First-principles data

InGaZnO₄ (amorphous), O atom (bonded to 2 Ga and 1 Zn; 3.77 Å from the defect) at an O vacancy holding one H (charge -1; as H on metal; the missing O was bonded to 1 Ga and 2 Zn; nearest metals Zn at 1.9 Å, Ga at 2.0 Å, Zn at 2.1 Å, Ga at 2.6 Å and Zn at 2.9 Å) / LAK on r2SCAN geometries (remark: such values missed their lab check; a learned potential made the glass; metals trap two of the electrons, and in HSE06 such forms are almost never as stable as charge +1; includes a lasting rearrangement of the glass) / oxygen-17 quadrupolar coupling C_Q 4.96 MHz